Computed values

Q: What does PBEsol give for Al2AgCo (110) [P4/mmm] (6.1 Å film)?
A: The near-Fermi-level density of states (DOS, window half-width ≈ 0.2 eV) is 0.718 states/eV per atom and the largest local spin magnetic moment μ_spin is 0.372 μ_B.